[r2SCAN+rVV10] orthorhombic Sc2ZrO (Cmmm, No. 65), neutral Xe interstitial defect (Xe_i), 36-atom simulation cell: DOS within ~0.4 eV of E_F = 0.699 states/eV per atom
[MS1] trigonal LaAl2Si2 (P-3m1, No. 164), neutral Al self-interstitial (Al_i), 45-atom simulation cell: DOS within ~0.4 eV of E_F = 0.320 states/eV per atom
[DFT (r2SCAN)] tetragonal LaRh4Ge2 (P4_2/mnm, No. 136), neutral vacant Rh site (Vac_Rh), 28-atom simulation cell: DOS within ~0.4 eV of E_F = 0.680 states/eV per atom
[SCAN] cubic MoCr4Ir (F-43m, No. 216), neutral Ir-on-Cr antisite defect (Ir_Cr), 24-atom simulation cell: DOS within ~0.4 eV of E_F = 0.844 states/eV per atom
[r2SCAN+SOC] Y4PtIn3 (P4/mmm), Au substituting for Pt, 1 in 4: DOS within ~0.4 eV of E_F = 0.548 states/eV per atom
[hybrid DFT (HSE06)] Ti2Pt9In (P4/mmm), Mo substituting for Ti, 1 in 4: DOS within ~0.4 eV of E_F = 0.307 states/eV per atom, near-E_F spin polarization = 14.80 %, net spin magnetization integrated over the cell = 0.895 μB, largest on-site spin moment = 0.824 μB
[DFT-PBEsol] MnRu4FeGa2 (P4/mmm), Zn substituting for Ga (site 1 of 2), 1 in 8: DOS within ~0.4 eV of E_F = 0.659 states/eV per atom, net spin magnetization integrated over the cell = 20.1 μB, largest on-site spin moment = 2.615 μB
[hybrid DFT (HSE06)] trigonal CrTiHfN3 (P3m1, No. 156) (remark: not the ground state): DOS within ~0.4 eV of E_F = 0.230 states/eV per atom, near-E_F spin polarization = -14.80 %, largest on-site spin moment = 2.512 μB
[DFT-PBEsol] FeCo3Ga2 (P4/mmm): DOS within ~0.4 eV of E_F = 0.575 states/eV per atom, near-E_F spin polarization = -13.04 %, largest on-site spin moment = 2.817 μB
[hybrid DFT (HSE06)] tetragonal MgAu5As (P4/mmm, No. 123), Au-site Zn (Zn_Au) (10-fold site), 1 out of 20: DOS within ~0.4 eV of E_F = 0.311 states/eV per atom
[mBEEF] Hf5NbPd4Al6 (Amm2): DOS within ~0.4 eV of E_F = 0.553 states/eV per atom
[optB88-vdW] tetragonal Fe9Co2Pt (P4/mmm, No. 123), neutral vacant Co site (Vac_Co), 24-atom simulation cell: DOS within ~0.4 eV of E_F = 0.767 states/eV per atom, near-E_F spin polarization = -29.85 %, net spin magnetization integrated over the cell = 53.38 μB, largest on-site spin moment = 2.768 μB
[vdW-DF] monoclinic Au5Ag2Cu (C2/m, No. 12), neutral vacant Au site (Vac_Au) (next to 8 Au and 4 Cu), 32-atom simulation cell: DOS within ~0.4 eV of E_F = 0.272 states/eV per atom
[DFT-PBEsol] tetragonal TaPd9Sb2 (P4/mmm, No. 123), neutral vacant Sb site (Vac_Sb), 24-atom simulation cell: DOS within ~0.4 eV of E_F = 0.434 states/eV per atom
[DFT-PBEsol] Zr4Zn6Al3Sn3 (Fmmm): DOS within ~0.4 eV of E_F = 0.299 states/eV per atom
[TM] Pt3Se4 (I41/amd), Sb substituting for Pt (6-fold site), 1 in 12: DOS within ~0.4 eV of E_F = 0.385 states/eV per atom